First-principles data

When BiRuO5 [C2/c] is calculated with r²SCAN+rVV10 (remark: the magnetic order is undecided), the maximum magnetic moment on an individual atom is 0.10 μ_B, the magnetization is 0.02 T, the unsigned degree of spin polarisation at EF is 21 % and the magnetic energy difference ΔE = E_other − EFM (lowest-energy other order) is 1 meV per magnetic atom. We ran r²SCAN+rVV10 on As2Mn5Pt [P21/c] and found that its atomic volume is 16.2 Å³/atom. When MgNb [C2/m] is calculated with r2SCAN, the E_f is 0.04 eV per atom. When Mn2CrSbS6 [Cm] is calculated with r²SCAN+rVV10 (remark: the magnetic order is undecided), the maximum magnetic moment on an individual atom is 4.22 μ_B, the magnetization is 0.63 T, the unsigned degree of spin polarisation at EF is 100 % and the magnetic energy difference ΔE = E_other − EFM (lowest-energy other order) is 3 meV per magnetic atom. We ran r²SCAN+U+rVV10 on VSe2O6 [P4cc] and found that its incompressibility is 48 GPa. We ran r²SCAN+rVV10 on BiO6SiV [P-6c2] and found that its E_f is -2.12 eV per atom. When IrNi2O5 [P-1] is calculated with HSE06, the magnetic moment is 0.00 μB per atom. We ran r2SCAN on a (10-17)-oriented HfMgO6ScTi surface [R3] (remark: may be polar) and found that its surface energy per unit area is 1.48 J m-2. We ran r2SCAN on CrFeGe [Pnma] and found that its calculated band gap is 0.00 eV. When PtS2Ti [P3m1] is calculated with HSE06, the calculated minimum vertical gap between the valence and conduction bands is 0.43 eV. When F7PdScZn [P-1] is calculated with r2SCAN, the E_f is -2.85 eV per atom. We ran r²SCAN+rVV10 on a (001)-oriented Cl2Mo5O14 surface [P21] and found that its valence band maximum below the vacuum level is 8.40 eV. When MgS2Si3 [R-3m] is calculated with r2SCAN, the energy relative to the most stable decomposition products is 40 meV/atom and the atomisation energy per atom is 4.33 eV per atom. When Mg3MnNi4 [Im-3m] is calculated with r2SCAN, the E_f is -0.14 eV per atom. When alpha-gallium(III) oxide [R-3c] is calculated with HSE06, the calculated band gap is 4.62 eV. When it is measured, the band gap is 5.1 eV (α, corundum). When Fe6TaZr2 [R-3m] is calculated with r2SCAN, the magnetic moment is 1.28 μB per atom. When NbWFe4 [P63mc] (double counting: fixed, bands: r2scan, kelvin: 600) is calculated with r²SCAN+DMFT at 600 K with a fixed double counting, the share of the density of states projected onto magnetic ions at the poorer gap edge in dynamical mean-field theory (0 if there is no gap or a wide band sets it) is 0.00 %. We ran r²SCAN+U+rVV10 on O4SnTi2 [Pmma] and found that its atomic volume is 13.2 Å³/atom. When CuLa4O11Ti2 [Amm2] is calculated with HSE06, the maximum magnetic moment on an individual atom is 0.65 μ_B, the magnetization is 0.00 T and the magnetic energy difference ΔE = E_other − EFM (lowest-energy other order) is -194 meV per magnetic atom. When Co4GeNb5 [C2/m] is calculated with r2SCAN, the mass density is 8.92 g/cm^3, the energy relative to the most stable decomposition products is 50 meV/atom, the atomisation energy per atom is 5.69 eV per atom and the DOS(EF) is 0.70 per eV per atom. We ran r2SCAN on Ba2MgN3Sm [P-1] and found that its mass density is 5.63 g/cm^3 and its energy relative to the most stable decomposition products is 115 meV/atom. We ran PBEsol on LaYFe2Rh2GeSi3 [P4mm] and found that its incompressibility is 145 GPa. When P3Sc2Y2Zr [P21/c] is calculated with r²SCAN+rVV10, the mass density is 4.69 g/cm^3, the energy relative to the most stable decomposition products is 61 meV/atom, the atomisation energy per atom is 5.56 eV per atom and the DOS(EF) is 0.56 per eV per atom. We ran r²SCAN+U on NiIn3O6 [R3] and found that its calculated band gap is 0.45 eV.